DFT results

Co5SiB2 (No. 140)
functional: r²SCAN
shear modulus: 102 GPa
Young's modulus: 270 GPa
transverse contraction ratio: 0.32
mass density: 7.74 g/cm³
bulk modulus: 245 GPa
Ranganathan–Ostoja-Starzewski anisotropy index: 0.56

Ga2Pd8As (No. 12)
functional: r²SCAN
shear modulus: 32.7 GPa
Young's modulus: 91.6 GPa
transverse contraction ratio: 0.40
mass density: 10.6 g/cm³
bulk modulus: 150 GPa
Ranganathan–Ostoja-Starzewski anisotropy index: 2.1

La2PtCu3Al4 (P-4m2)
functional: r²SCAN
shear modulus: 36.9 GPa
Young's modulus: 98.0 GPa
transverse contraction ratio: 0.33
mass density: 6.78 g/cm³
bulk modulus: 94.3 GPa
Ranganathan–Ostoja-Starzewski anisotropy index: 0.60

Ba3MgIrO6 (R-3c)
functional: r²SCAN
shear modulus: 48.6 GPa
Young's modulus: 127 GPa
transverse contraction ratio: 0.31
mass density: 7.11 g/cm³
bulk modulus: 109 GPa
Ranganathan–Ostoja-Starzewski anisotropy index: 0.38

Ga3AuCa (No. 107)
functional: r²SCAN
shear modulus: 28.9 GPa
Young's modulus: 76.6 GPa
transverse contraction ratio: 0.33
mass density: 7.49 g/cm³
bulk modulus: 71.7 GPa
Ranganathan–Ostoja-Starzewski anisotropy index: 0.43

Al4V2Y (No. 139)
functional: r²SCAN
shear modulus: 82.6 GPa
Young's modulus: 195 GPa
transverse contraction ratio: 0.18
mass density: 4.14 g/cm³
bulk modulus: 102 GPa
Ranganathan–Ostoja-Starzewski anisotropy index: 0.21

SrAu4Al4 (I4/m)
functional: r²SCAN
shear modulus: 38.5 GPa
Young's modulus: 101 GPa
transverse contraction ratio: 0.32
mass density: 8.77 g/cm³
bulk modulus: 91.9 GPa
Ranganathan–Ostoja-Starzewski anisotropy index: 1.8

Be13Th (No. 226)
functional: r²SCAN
shear modulus: 127 GPa
Young's modulus: 282 GPa
transverse contraction ratio: 0.11
mass density: 4.18 g/cm³
bulk modulus: 119 GPa
Ranganathan–Ostoja-Starzewski anisotropy index: 0.00
experimental value: density 4.1 g/cm³ (given as specific gravity)

Zr3HfN (No. 221)
functional: r²SCAN
shear modulus: 77.1 GPa
Young's modulus: 196 GPa
transverse contraction ratio: 0.27
mass density: 8.23 g/cm³
bulk modulus: 142 GPa
Ranganathan–Ostoja-Starzewski anisotropy index: 0.27

Nb2VMo2 (R-3m)
functional: r²SCAN
shear modulus: 71.9 GPa
Young's modulus: 194 GPa
transverse contraction ratio: 0.35
mass density: 8.90 g/cm³
bulk modulus: 213 GPa
Ranganathan–Ostoja-Starzewski anisotropy index: 0.90

Ga12PdEr4 (No. 229)
functional: r²SCAN
shear modulus: 60.2 GPa
Young's modulus: 148 GPa
transverse contraction ratio: 0.23
mass density: 8.68 g/cm³
bulk modulus: 89.8 GPa
Ranganathan–Ostoja-Starzewski anisotropy index: 0.00

RhCa6Ba2 (No. 225)
functional: r²SCAN
shear modulus: 7.6 GPa
Young's modulus: 19.5 GPa
transverse contraction ratio: 0.28
mass density: 2.64 g/cm³
bulk modulus: 14.7 GPa
Ranganathan–Ostoja-Starzewski anisotropy index: 1.2

AuTi2 (No. 139)
functional: r²SCAN
shear modulus: 59.3 GPa
Young's modulus: 157 GPa
transverse contraction ratio: 0.32
mass density: 9.54 g/cm³
bulk modulus: 147 GPa
Ranganathan–Ostoja-Starzewski anisotropy index: 2.2

GaZr2N (No. 160)
functional: r²SCAN
shear modulus: 96.7 GPa
Young's modulus: 239 GPa
transverse contraction ratio: 0.24
mass density: 6.84 g/cm³
bulk modulus: 152 GPa
Ranganathan–Ostoja-Starzewski anisotropy index: 0.04

VCr4Ir5 (P4/mmm)
functional: r²SCAN
shear modulus: 129 GPa
Young's modulus: 326 GPa
transverse contraction ratio: 0.27
mass density: 14.9 g/cm³
bulk modulus: 231 GPa
Ranganathan–Ostoja-Starzewski anisotropy index: 1.0

chalcopyrite AlCuTe2
functional: r2SCAN+rVV10
shear modulus: 27.1 GPa
Young's modulus: 70.5 GPa
transverse contraction ratio: 0.30
mass density: 5.31 g/cm³
bulk modulus: 58.8 GPa
Ranganathan–Ostoja-Starzewski anisotropy index: 0.70
experimental value: density 5.5 g/cm³ (chalcopyrite)

Ca4PBr5 (No. 12)
functional: r2SCAN+rVV10
shear modulus: 16.3 GPa
Young's modulus: 40.6 GPa
transverse contraction ratio: 0.24
mass density: 3.28 g/cm³
bulk modulus: 25.8 GPa
Ranganathan–Ostoja-Starzewski anisotropy index: 0.93

La6As3PS2 (No. 12)
functional: r2SCAN+rVV10
shear modulus: 45.8 GPa
Young's modulus: 115 GPa
transverse contraction ratio: 0.25
mass density: 5.75 g/cm³
bulk modulus: 77.6 GPa
Ranganathan–Ostoja-Starzewski anisotropy index: 1.1

Gd2CBr (No. 194)
functional: r²SCAN
shear modulus: 46.1 GPa
Young's modulus: 114 GPa
transverse contraction ratio: 0.23
mass density: 7.82 g/cm³
bulk modulus: 71.4 GPa
Ranganathan–Ostoja-Starzewski anisotropy index: 0.07

NdKGeS4 (No. 4)
functional: r2SCAN+rVV10
shear modulus: 16.0 GPa
Young's modulus: 40.1 GPa
transverse contraction ratio: 0.25
mass density: 3.54 g/cm³
bulk modulus: 26.0 GPa
Ranganathan–Ostoja-Starzewski anisotropy index: 0.82

CaSrSi (No. 129)
functional: r²SCAN
shear modulus: 22.6 GPa
Young's modulus: 55.7 GPa
transverse contraction ratio: 0.23
mass density: 2.57 g/cm³
bulk modulus: 34.5 GPa
Ranganathan–Ostoja-Starzewski anisotropy index: 0.47

AuCa3Sr (No. 8)
functional: r²SCAN
shear modulus: 8.9 GPa
Young's modulus: 23.4 GPa
transverse contraction ratio: 0.31
mass density: 3.62 g/cm³
bulk modulus: 20.6 GPa
Ranganathan–Ostoja-Starzewski anisotropy index: 1.4

Ga3CoYGe (No. 107)
functional: r²SCAN
shear modulus: 56.9 GPa
Young's modulus: 143 GPa
transverse contraction ratio: 0.26
mass density: 6.90 g/cm³
bulk modulus: 97.1 GPa
Ranganathan–Ostoja-Starzewski anisotropy index: 0.13

BaCo2Sn2O7 (C2/m)
functional: r2SCAN+U
shear modulus: 81.4 GPa
Young's modulus: 209 GPa
transverse contraction ratio: 0.28
mass density: 6.73 g/cm³
bulk modulus: 160 GPa
Ranganathan–Ostoja-Starzewski anisotropy index: 0.02

GaNi2V2 (No. 65)
functional: r²SCAN
shear modulus: 46.6 GPa
Young's modulus: 128 GPa
transverse contraction ratio: 0.37
mass density: 7.80 g/cm³
bulk modulus: 165 GPa
Ranganathan–Ostoja-Starzewski anisotropy index: 28

Rh2MnTe2Se2 (No. 12)
functional: r²SCAN
shear modulus: 32.7 GPa
Young's modulus: 84.5 GPa
transverse contraction ratio: 0.29
mass density: 7.39 g/cm³
bulk modulus: 63.8 GPa
Ranganathan–Ostoja-Starzewski anisotropy index: 0.97

CoBaP2O7 (No. 2)
functional: r2SCAN+U
shear modulus: 32.5 GPa
Young's modulus: 82.8 GPa
transverse contraction ratio: 0.27
mass density: 4.26 g/cm³
bulk modulus: 54.2 GPa
Ranganathan–Ostoja-Starzewski anisotropy index: 1.3

Fe3MnHf2 (No. 166)
functional: r²SCAN
shear modulus: 91.5 GPa
Young's modulus: 228 GPa
transverse contraction ratio: 0.25
mass density: 11 g/cm³
bulk modulus: 149 GPa
Ranganathan–Ostoja-Starzewski anisotropy index: 0.13

Ag4Al3 (P-1)
functional: r²SCAN
shear modulus: 36.0 GPa
Young's modulus: 96.8 GPa
transverse contraction ratio: 0.35
mass density: 7.43 g/cm³
bulk modulus: 103 GPa
Ranganathan–Ostoja-Starzewski anisotropy index: 1.1

TaAlB4 (Immm)
functional: r²SCAN
shear modulus: 183 GPa
Young's modulus: 441 GPa
transverse contraction ratio: 0.21
mass density: 7.86 g/cm³
bulk modulus: 245 GPa
Ranganathan–Ostoja-Starzewski anisotropy index: 0.36

Sb8Te9 (No. 166)
functional: r2SCAN+rVV10
shear modulus: 21.0 GPa
Young's modulus: 51.9 GPa
transverse contraction ratio: 0.24
mass density: 6.37 g/cm³
bulk modulus: 30.2 GPa
Ranganathan–Ostoja-Starzewski anisotropy index: 2.0

Ca2PtSnO6 (P21/c)
functional: r²SCAN
shear modulus: 77.3 GPa
Young's modulus: 202 GPa
transverse contraction ratio: 0.31
mass density: 6.79 g/cm³
bulk modulus: 174 GPa
Ranganathan–Ostoja-Starzewski anisotropy index: 0.32